DFT results

| Compound | Theory | Remark | Thermochemical reaction threshold ΔE(0 K) [eV] |
|---|---|---|---|
| formation of the Al(NCO)2⁺/NCO⁻ ion pair in electron collisions with free Al(NCO)3 molecules | ωB97M-V//ωB97X-D3(BJ) | not checked against measurements | 9.35 |